Calculated properties

r²SCAN, against HSE06's band edges gives copper at an interstitial site (Cu_i) in Ca2Hf3O8 [C2/m, No. 12] a donor CTL below the CB minimum of 0.96 eV, an acceptor level position above E_v of 4.87 eV and a trap depth of the deepest defect level, relative to the nearest band edge of 2.13 eV.
r²SCAN, against HSE06's band edges gives interstitial Mg in orthorhombic Y2TiO5 [Pnma] a donor CTL below the CB minimum of 0.65 eV and a trap depth of the deepest defect level, relative to the nearest band edge of 1.13 eV.